Simulation summary

Within r2SCAN, 1T-VS2 (P-3m1) (+2.4% uniaxial strain along [11-20], other dimensions held) is found to have a D(E) averaged from about 0.2 eV below to about 0.2 eV above EF of 0.338 states/eV per atom, a ⟨vF⟩ of 1.390 10⁵ m/s, a spin polarisation of the electronic states near the Fermi level of 89.61 % and a highest spin moment of any atom of 1.133 μ_B. the potassium hafnium hydride K2HfH6 (P-62m) (under biaxial strain of +1.5% in the (0001) plane, other dimensions fixed) was studied in TM, where its strain energy equals 1.368 meV per atom and its direction-averaged in-plane stress σip (positive for tension) equals 1.344 GPa. ordered TiIn0.2Al0.8 (P4/mmm) was studied in LDA, where its ΔHf equals -0.39 eV/atom. Within PET-MAD-S 1.6 (machine-learned potential), the niobium gold aluminum carbide Nb4AuAlC2 (P-6m2) is found to have a V/N of 14.7 Å3/atom. Within LDA, MgBeGe2P4 (I-4) is found to have a directionally averaged hole effective mass (harmonic mean) of 0.284 m_e. Within r2SCAN, LiGaSeS (I212121) is found to have a V/N of 21.6 Å3/atom. Within PBEsol, ordered Ge0.125Si0.875 (Cm) (in the SnSi7 lattice) is found to have a calculated energy gap of 0.52 eV. Within MS2, NaAlSeS (C2) is found to have an average electron effective mass of 0.28 m_e. the calcium lanthanum tantalum oxide Ca2LaTaO6 (C2/m) (+3.38% shear, axes [100] and [010]) was studied in PBEsol, where its calculated Eg (direct) equals 3.618 eV. ordered AlP0.5As0.25Sb0.25 (P-4m2) was studied in PBEsol, where its elastic-constant Debye temperature TD equals 398.7 K. Within PET-OMAD-S (machine-learned potential), the Nb-Mo-Sn compound Nb5MoSn2 (P-4m2) is found to have a compression modulus of 164 GPa. Within HSE12s, CrSi2-type TaGe2 is found to have a D(E) averaged from about 0.2 eV below to about 0.2 eV above EF of 0.314 states/eV per atom.